First-principles data

Q: What does r2SCAN+rVV10 shifted to the HSE06 gap give for Sr2B2S5 in P1, #1?
A: The refractive index in the long-wavelength limit is 2.04, the electronic part of the relative permittivity (εel) is 4.16, the 589 nm refractive index is 2.12, the long-wavelength refractive-index anisotropy is 0.270, the birefringence at 589 nm is 0.317 and the Abbe number is 18.

Q: What does r2SCAN+rVV10 shifted to the HSE06 gap give for EuKCs2Cl6 in Fm-3m, #225?
A: The refractive index in the long-wavelength limit is 1.60, the electronic part of the relative permittivity (εel) is 2.57, the 589 nm refractive index is 1.64, the Abbe number is 15, the lowest photon energy with direct absorption coefficient α_dir ≥ 1 μm⁻¹ is 2.80 eV and the theoretical energy difference ΔE (absorption onset minus band gap) is 0.05 eV.

Task: estimate the r2SCAN shifted to the HSE06 gap result for Mg9Si5 in R32, #155.
Answer: refractive index in the long-wavelength limit 5.03, electronic part of the relative permittivity (εel) 25.3, 589 nm refractive index 5.91, long-wavelength refractive-index anisotropy 0.146, birefringence at 589 nm 0.749 and lowest photon energy with direct absorption coefficient α_dir ≥ 1 μm⁻¹ 0.60 eV

Task: estimate the r2SCAN+U shifted to the HSE06 gap result for CrCs2H4F10 in P21/c, #14.
Answer: refractive index in the long-wavelength limit 1.46, electronic part of the relative permittivity (εel) 2.14, 589 nm refractive index 1.48, long-wavelength refractive-index anisotropy 0.072, birefringence at 589 nm 0.079 and Abbe number 51

Task: estimate the r2SCAN shifted to the HSE06 gap result for 1:2 ordered perovskite barium calcium niobate.
Answer: refractive index in the long-wavelength limit 2.07, electronic part of the relative permittivity (εel) 4.28, 589 nm refractive index 2.12, long-wavelength refractive-index anisotropy 0.027, birefringence at 589 nm 0.030 and Abbe number 29

Task: estimate the r2SCAN shifted to the HSE06 gap result for RbBiSe2O8 in R-3, #148.
Answer: refractive index in the long-wavelength limit 1.81, electronic part of the relative permittivity (εel) 3.27, 589 nm refractive index 1.84, long-wavelength refractive-index anisotropy 0.023, birefringence at 589 nm 0.024 and Abbe number 31

Q: What does r2SCAN shifted to the HSE06 gap give for KNaCmNbO5 in P4/nmm, #129?
A: The refractive index in the long-wavelength limit is 1.90, the electronic part of the relative permittivity (εel) is 3.61, the 589 nm refractive index is 1.93, the long-wavelength refractive-index anisotropy is 0.016, the birefringence at 589 nm is 0.020 and the Abbe number is 37.

Task: estimate the r2SCAN shifted to the HSE06 gap result for CsCF5 in Amm2.
Answer: refractive index in the long-wavelength limit 1.39, electronic part of the relative permittivity (εel) 1.93, 589 nm refractive index 1.39, long-wavelength refractive-index anisotropy 0.012, birefringence at 589 nm 0.013 and Abbe number 92

Q: What does r2SCAN shifted to the HSE06 gap give for CdLi4O3 in R-3m, #166?
A: The refractive index in the long-wavelength limit is 1.81, the electronic part of the relative permittivity (εel) is 3.27, the 589 nm refractive index is 1.84, the long-wavelength refractive-index anisotropy is 0.023, the birefringence at 589 nm is 0.026 and the Abbe number is 32.

Task: estimate the r2SCAN shifted to the HSE06 gap result for Ba6SrZr(BO3)6 in R-3.
Answer: refractive index in the long-wavelength limit 1.75, electronic part of the relative permittivity (εel) 3.06, 589 nm refractive index 1.77, long-wavelength refractive-index anisotropy 0.007, birefringence at 589 nm 0.007 and Abbe number 54

Q: What does r2SCAN shifted to the HSE06 gap with spin–orbit coupling give for K2PbSe2O8 in R-3m, #166?
A: The refractive index in the long-wavelength limit is 1.81, the electronic part of the relative permittivity (εel) is 3.26, the 589 nm refractive index is 1.84, the long-wavelength refractive-index anisotropy is 0.007, the birefringence at 589 nm is 0.005 and the Abbe number is 36.

Task: estimate the r2SCAN+U shifted to the HSE06 gap result for Rb2UBr4Cl2 in C2/m.
Answer: refractive index in the long-wavelength limit 1.76, electronic part of the relative permittivity (εel) 3.09, 589 nm refractive index 1.80, long-wavelength refractive-index anisotropy 0.038, birefringence at 589 nm 0.047 and Abbe number 27

Q: What does r2SCAN shifted to the HSE06 gap give for double perovskite RuLuBa2O6?
A: The refractive index in the long-wavelength limit is 2.30, the electronic part of the relative permittivity (εel) is 5.30, the 589 nm refractive index is 2.47, the lowest photon energy with direct absorption coefficient α_dir ≥ 1 μm⁻¹ is 2.90 eV, the theoretical energy difference ΔE (absorption onset minus band gap) is 0.71 eV and the lowest photon energy with direct absorption coefficient α_dir ≥ 10 μm⁻¹ is 2.97 eV.

Q: What does r2SCAN shifted to the HSE06 gap with spin–orbit coupling give for Na3PoF in Pm-3m, #221?
A: The refractive index in the long-wavelength limit is 2.17, the electronic part of the relative permittivity (εel) is 4.69, the 589 nm refractive index is 2.45, the lowest photon energy with direct absorption coefficient α_dir ≥ 1 μm⁻¹ is 1.96 eV, the theoretical energy difference ΔE (absorption onset minus band gap) is 0.19 eV and the lowest photon energy with direct absorption coefficient α_dir ≥ 10 μm⁻¹ is 2.99 eV.

Q: What does r2SCAN+rVV10 shifted to the HSE06 gap give for PbHfBr6 in C2/m?
A: The refractive index in the long-wavelength limit is 2.13, the electronic part of the relative permittivity (εel) is 4.52, the 589 nm refractive index is 2.23, the long-wavelength refractive-index anisotropy is 0.153, the birefringence at 589 nm is 0.201 and the Abbe number is 14.

Q: What does r2SCAN+rVV10 shifted to the HSE06 gap give for SrH4P2O8 in P1, #1?
A: The refractive index in the long-wavelength limit is 1.57, the electronic part of the relative permittivity (εel) is 2.47, the 589 nm refractive index is 1.58, the long-wavelength refractive-index anisotropy is 0.051, the birefringence at 589 nm is 0.052 and the Abbe number is 89.

Q: What does r2SCAN shifted to the HSE06 gap give for Sr4N2ClF in R-3m, #166?
A: The refractive index in the long-wavelength limit is 2.06, the electronic part of the relative permittivity (εel) is 4.24, the 589 nm refractive index is 2.18, the long-wavelength refractive-index anisotropy is 0.015, the birefringence at 589 nm is 0.006 and the Abbe number is 9.2.

Q: What does r2SCAN+U shifted to the HSE06 gap give for AcCrUO6 in P-31c?
A: The refractive index in the long-wavelength limit is 2.04, the electronic part of the relative permittivity (εel) is 4.17, the 589 nm refractive index is 2.10, the long-wavelength refractive-index anisotropy is 0.115, the birefringence at 589 nm is 0.132 and the Abbe number is 26.

Q: What does r2SCAN+rVV10 shifted to the HSE06 gap give for C12H10Br3N2Sb in P-1, #2?
A: The refractive index in the long-wavelength limit is 2.04, the electronic part of the relative permittivity (εel) is 4.17, the 589 nm refractive index is 2.19, the long-wavelength refractive-index anisotropy is 0.371, the birefringence at 589 nm is 0.516 and the lowest photon energy with direct absorption coefficient α_dir ≥ 1 μm⁻¹ is 2.55 eV.

Q: What does r2SCAN shifted to the HSE06 gap give for CuSr2F6 in Pba2, #32?
A: The refractive index in the long-wavelength limit is 1.45, the electronic part of the relative permittivity (εel) is 2.10, the 589 nm refractive index is 1.45, the long-wavelength refractive-index anisotropy is 0.016, the birefringence at 589 nm is 0.017 and the Abbe number is 92.

When Ni(NO3)2·6H2O (P-1) is measured, the refractive index is 1.422 (single crystal, at 589 nm, least principal value).
Task: estimate the r2SCAN+U+rVV10 shifted to the HSE06 gap result for Ni(NO3)2·6H2O in P-1.
Answer: refractive index in the long-wavelength limit 1.58, electronic part of the relative permittivity (εel) 2.48, 589 nm refractive index 1.59, long-wavelength refractive-index anisotropy 0.198, birefringence at 589 nm 0.211 and Abbe number 50

Task: estimate the r2SCAN+rVV10 shifted to the HSE06 gap result for Ba3GeP4 in Pnma, #62.
Answer: refractive index in the long-wavelength limit 3.42, electronic part of the relative permittivity (εel) 11.7, 589 nm refractive index 3.39, long-wavelength refractive-index anisotropy 0.714, birefringence at 589 nm 1.077 and lowest photon energy with direct absorption coefficient α_dir ≥ 1 μm⁻¹ 1.27 eV

Task: estimate the r2SCAN shifted to the HSE06 gap result for Mn2CrSi6 in C222, #21.
Answer: refractive index in the long-wavelength limit 6.62, electronic part of the relative permittivity (εel) 43.8, 589 nm refractive index 4.35, long-wavelength refractive-index anisotropy 0.956, birefringence at 589 nm 0.707 and lowest photon energy with direct absorption coefficient α_dir ≥ 1 μm⁻¹ 0.33 eV

Q: What does r2SCAN shifted to the HSE06 gap give for barium hexahydroxocuprate(II) in P21/c, #14?
A: The refractive index in the long-wavelength limit is 1.69, the electronic part of the relative permittivity (εel) is 2.85, the 589 nm refractive index is 1.70, the long-wavelength refractive-index anisotropy is 0.028, the birefringence at 589 nm is 0.032 and the Abbe number is 57.

Task: estimate the r2SCAN+rVV10 shifted to the HSE06 gap result for MoV2Se4S2 in P3m1, #156.
Answer: refractive index in the long-wavelength limit 3.65, electronic part of the relative permittivity (εel) 13.3, 589 nm refractive index 3.72, long-wavelength refractive-index anisotropy 0.877, birefringence at 589 nm 1.248 and lowest photon energy with direct absorption coefficient α_dir ≥ 1 μm⁻¹ 1.16 eV

Task: estimate the r2SCAN+U shifted to the HSE06 gap result for Ta3UO10 in Fddd, #70.
Answer: refractive index in the long-wavelength limit 2.08, electronic part of the relative permittivity (εel) 4.31, 589 nm refractive index 2.13, long-wavelength refractive-index anisotropy 0.111, birefringence at 589 nm 0.116 and Abbe number 31

Q: What does r2SCAN shifted to the HSE06 gap give for TlCsSeO3 in P-3m1, #164?
A: The refractive index in the long-wavelength limit is 1.91, the electronic part of the relative permittivity (εel) is 3.66, the 589 nm refractive index is 1.97, the long-wavelength refractive-index anisotropy is 0.083, the birefringence at 589 nm is 0.091 and the Abbe number is 21.

Task: estimate the r2SCAN+rVV10 shifted to the HSE06 gap result for CdHg2S3 in Cmc21, #36.
Answer: refractive index in the long-wavelength limit 2.66, electronic part of the relative permittivity (εel) 7.07, 589 nm refractive index 2.68, long-wavelength refractive-index anisotropy 0.008, birefringence at 589 nm 0.037 and lowest photon energy with direct absorption coefficient α_dir ≥ 1 μm⁻¹ 1.06 eV

Task: estimate the r2SCAN shifted to the HSE06 gap result for ReDy3O7 in C2221, #20.
Answer: refractive index in the long-wavelength limit 2.12, electronic part of the relative permittivity (εel) 4.48, 589 nm refractive index 2.24, long-wavelength refractive-index anisotropy 0.048, birefringence at 589 nm 0.154 and lowest photon energy with direct absorption coefficient α_dir ≥ 1 μm⁻¹ 2.02 eV

Q: What does r2SCAN shifted to the HSE06 gap give for Na2Ga2GeO6 in C2/m?
A: The refractive index in the long-wavelength limit is 1.75, the electronic part of the relative permittivity (εel) is 3.05, the 589 nm refractive index is 1.77, the long-wavelength refractive-index anisotropy is 0.082, the birefringence at 589 nm is 0.086 and the Abbe number is 53.

Task: estimate the r2SCAN+rVV10 shifted to the HSE06 gap result for orthorhombic CsPbCl3 in Pnma.
Answer: refractive index in the long-wavelength limit 1.91, electronic part of the relative permittivity (εel) 3.63, 589 nm refractive index 1.98, long-wavelength refractive-index anisotropy 0.023, birefringence at 589 nm 0.031 and Abbe number 14

Q: What does r2SCAN shifted to the HSE06 gap give for InScLi2O4 in P2/m, #10?
A: The refractive index in the long-wavelength limit is 1.91, the electronic part of the relative permittivity (εel) is 3.65, the 589 nm refractive index is 1.94, the long-wavelength refractive-index anisotropy is 0.082, the birefringence at 589 nm is 0.088 and the Abbe number is 38.